According to r²SCAN, Nb6As7 (0001) (space group #187) has a specific surface energy of 0.89 J/m^2.

At the r²SCAN level, the (11-23) surface of ThB2C (space group R-3m) shows a specific surface energy of 1.76 J/m^2.

According to r²SCAN, the (0001) surface of MoHg7As7P6 (space group R3) has a specific surface energy of 0.10 J/m^2.

At the r²SCAN level, cubic aluminum fluoride (1 0 0) shows a specific surface energy of 1.00 J/m^2.

According to r²SCAN, the (211) surface of ZrTaC (space group F-43m) has a specific surface energy of 2.44 J/m^2.

At the r²SCAN level, ThPt12 (0001) (space group #166) shows a specific surface energy of 1.49 J/m^2.

According to r2SCAN+U+rVV10, a (1 0 0) slab of tenorite (cupric oxide) has a specific surface energy of 1.69 J/m^2.

At the r²SCAN level, Ca2NiSi3 (1 3 4) (space group #70) (spin polarization neglected) shows a specific surface energy of 1.17 J/m^2.

At the r²SCAN level, LaIr2Ge2 (0 0 1) (space group #129) shows a specific surface energy of 1.44 J/m^2.

At the r²SCAN level, CsTa9W4GaBi4 (0 0 1) (space group #47) shows a specific surface energy of 0.22 J/m^2.

According to r²SCAN, η2-CuAl (2 0 1) has a specific surface energy of 1.48 J/m^2.

At the r²SCAN level, Dy15AsO24 (1 1 1) (space group #1) shows a specific surface energy of 1.08 J/m^2.

According to r2SCAN+rVV10, Na3LiBa4Te4F4 (1 1 0) (space group #111) has a specific surface energy of 0.76 J/m^2.

According to r²SCAN, Ni3Ru2Al6 (01-14) (space group #164) (spin polarization neglected) has a specific surface energy of 2.13 J/m^2.

According to r2SCAN+rVV10, hcp xenon (11-22) (space group #194) has a specific surface energy of 0.07 J/m^2.

According to r²SCAN, olivine-type Ca2SnS4 (0 1 0) has a specific surface energy of 0.56 J/m^2.